Simulation summary

compound & system & method & remark & O K-edge absorption threshold (taken at a cross-section of 0.25 Mb) [eV] & O K-edge XAS centroid (528–548 eV) [eV] & energy position of peak 1 of 3 in the O K-edge X-ray absorption near-edge structure [eV] & photon energy of O K-edge absorption peak 2 of 3 [eV] & energy of the 3rd of 3 absorption maxima at the oxygen K edge [eV] \\
\hline
amorphous-phase InGaZnO$_{4}$ & O atom (neighbours Ga at 1.97 Å (which has 5 O), Zn at 2.11 Å (5 O), In at 2.16 Å (5 O), In at 2.33 Å (4 O); 3.54 Å from the defect) at an O vacancy (charge 0; the missing O was bonded to 2 In, 1 Ga and 1 Zn; nearest metals In at 1.9 Å, Zn at 2.0 Å, Ga at 2.0 Å, In at 2.1 Å and Zn at 3.3 Å), spectral broadening 1 eV, measured ZnO peak used as the energy calibration standard & LAK with a full core hole on r2SCAN geometries & such values missed their lab check; a learned potential made the glass & 531.91 & 538.39 & 534.1 & 542.1 & 545.3 \\